Computed values

| Crystal | Space group | Theory | Remark | Result |
|---|---|---|---|---|
| TlSnHF₆ | P1, No. 1 | hybrid DFT (HSE06) | - | calculated bandgap energy 5.50 eV |
| Zr₅TaN₆ | C2/m, No. 12 | DFT (r2SCAN) | - | imaginary part of the interband dielectric function at 3 eV 1.1; imaginary part of the interband dielectric function at 5 eV 3.6 |
| Y₆Si₂SbTe₃ | C2/m, No. 12 | r2SCAN+rVV10 | - | avg. Bader vol. (Y) 16.7 Å³; avg. Bader vol. (Si) 36.0 Å³; avg. Bader vol. (Sb) 40.3 Å³; avg. Bader vol. (Te) 41.1 Å³ |
| LaAlGe | P-6m2 | DFT (r2SCAN) | - | avg. Bader vol. (La) 24.2 Å³; avg. Bader vol. (Al) 14.5 Å³; avg. Bader vol. (Ge) 32.3 Å³ |
| cesium tetrathiotungstate | Pnma, No. 62 | r2SCAN+rVV10 | - | electron DOS effective mass 1.5 m_e; effective DOS Nc (T = 300 K) 4.8e+19 per cm³; energy distance from the lowest conduction band to the next 0.03 eV; hole mass 2.6 m_e; effective hole mass for density of states calculations 4.0 m_e; Nv at 300 K 2e+20 per cm³ |
| Cu₂AuCl₆ | C2/c, No. 15 | r2SCAN+U+rVV10 | - | number of electrons in occupied 3d states per Cu atom 9.6; barycentre of the filled part of the Cu 3d band referenced to the Fermi energy -2.88 eV; number of electrons in occupied 5d states per Au atom 9.1; barycentre of the filled part of the Au 5d band referenced to the Fermi energy -4.68 eV; number of electrons in occupied 3p states per Cl atom 5.4; barycentre of the filled part of the Cl 3p band referenced to the Fermi energy -3.16 eV |
| Ba₂Pd₈As | Amm2, No. 38 | DFT (r2SCAN) | - | ⟨q_Bader⟩(Ba) 1.30 e; ⟨q_Bader⟩(Pd) -0.31 e; ⟨q_Bader⟩(As) -0.10 e |
| Rb4IrO4 | C2/m | DFT (r2SCAN) | - | closest Ir–O contact distance 1.92 angstrom; closest Rb–O contact distance 2.79 angstrom |
| CsPmIn₂Br₆ | R3, No. 146 | r2SCAN+rVV10 | - | VB1–VB2 splitting 0.57 eV |
| Pd₅Au₂ | C2/c, No. 15 | DFT (r2SCAN) | - | DOS at the Fermi level 1.11 per eV per atom |
| Rb₂KUBr₈ | P2/m, No. 10 | r2SCAN+U | - | average electron effective mass 32.00 m_e |
| Sc₃Pt₂AuIn₃ | P6̄2m, No. 189 | DFT (r2SCAN) | metallic, and in good metals electrons carry most of the heat | B/G ratio 2.31; longitudinal sound velocity vL 4.27 km/s; transverse sound velocity 2.24 km/s; average sound velocity 2.50 km/s; Debye temperature TD 276 K; theoretical minimum κL 0.67 W/(m K) |
| C₁₃H₁₁Cl₂NO₄ | P1̄, No. 2 | hybrid DFT (HSE06) | - | calculated bandgap energy 2.29 eV |
| ScMnAsO | P4/nmm, No. 129 | DFT (r2SCAN) | - | mean atomic volume 15.4 A^3/atom |
| Li₄CoSnO₆ | C2, No. 5 | r2SCAN+SOC | - | orbital moment per Co atom for M ∥ [0.01 −0.01 1] 0.018 μB; orbital moment per Co atom for M ∥ [1 0.03 0.32] 0.051 μB |
| Ac₃AuO₆ | P2/m, No. 10 | DFT (r2SCAN) | - | number of electrons in occupied 2p states per O atom 4.7; occupied O 2p band centre relative to the VBM -1.72 eV |
| CaYMg₄ | F4̄3m, No. 216 | DFT (r2SCAN) | - | B0 38 GPa |
| Rb₂CaVF₆ | Fm3̄m, No. 225 | r2SCAN+U | - | ΘCW -2.1 K |
| SrCaAgTe₃ | Cmcm, No. 63 | r2SCAN+rVV10 | - | closest Ag–Te contact distance 2.78 angstrom; closest Ca–Te contact distance 3.13 angstrom; closest Sr–Te contact distance 3.35 angstrom |
| C₁₃H₁₂Cl₂O₅ | P2₁, No. 4 | r2SCAN+SOC | - | r2SCAN gap with SOC 3.13 eV |
| LiRh(SO₄)₂ | C2/m, No. 12 | r2SCAN shifted to the HSE06 gap | - | refractive index extrapolated to infinite wavelength 1.85; high-frequency dielectric constant 3.41; n(589 nm) 1.89; double refraction at long wavelengths 0.044; optical birefringence at 589 nm 0.055; constringence 28 |
| CsMnPaSe₄ | P2₁/m, No. 11 | r2SCAN+rVV10 | - | Mn spin moment magnitude (with SOC) 3.98 μB; Pa spin moment magnitude (with SOC) 0.16 μB |
| Sr3As2F | C2/c | r2SCAN+rVV10 | - | number of electrons in occupied 4s states per As atom 1.8; occupied As 4s band centre relative to the VBM -9.22 eV; number of electrons in occupied 4p states per As atom 4.7; occupied As 4p band centre relative to the VBM -1.15 eV; number of electrons in occupied 2p states per F atom 5.8; occupied F 2p band centre relative to the VBM -6.25 eV |
| Ca₃Cu₈Sn₄ | P6₃mc, No. 186 | DFT (r2SCAN) | - | B0 79 GPa |
| KCu₃F₆ | P1, No. 1 | DFT (r2SCAN) | - | closest Cu–F contact distance 1.90 angstrom; closest K–F contact distance 2.52 angstrom |
| Nb₂Te₃O₁₁ | P2₁2₁2, No. 18 | DFT (r2SCAN) | - | avg. Bader vol. (Nb) 9.3 Å³; avg. Bader vol. (Te) 18.1 Å³; avg. Bader vol. (O) 15.9 Å³ |
| NaCrF₆ | P1̄, No. 2 | r2SCAN+U | - | enthalpy of formation -2.55 eV per atom |
| BaNi2Si2 | P4/nmm | DFT (r2SCAN) | - | Ba-5d N(EF) per eV per Ba atom 0.39; Ni-3d N(EF) per eV per Ni atom 0.43; Si-3p N(EF) per eV per Si atom 0.40 |
| CdZn2PBr3 | Pm | r2SCAN+rVV10 | - | 11 component of the elastic stiffness tensor in Voigt notation 46.7 GPa; 12 component of the elastic stiffness tensor in Voigt notation 12.9 GPa; 13 component of the elastic stiffness tensor in Voigt notation 12.0 GPa; 22 component of the elastic stiffness tensor in Voigt notation 66.2 GPa; 23 component of the elastic stiffness tensor in Voigt notation 26.4 GPa; 33 component of the elastic stiffness tensor in Voigt notation 53.3 GPa |
| ordered Cs₀.₅Rb₀.₅BH₄ | R3̄m, No. 166 | DFT (r2SCAN) | - | closest B–H contact distance 1.23 angstrom; closest Rb–H contact distance 2.97 angstrom; closest Cs–H contact distance 3.07 angstrom |
| TiTaRh₂ | P4/mmm, No. 123 | DFT (r2SCAN) | - | R at λ = 450 nm 53 %; R at λ = 550 nm 55 %; R at λ = 633 nm 53 %; R at λ = 650 nm 52 % |
| ZnCm₂TiO₆ | P2₁/c, No. 14 | DFT (r2SCAN) | - | average electron effective mass 4.80 m_e |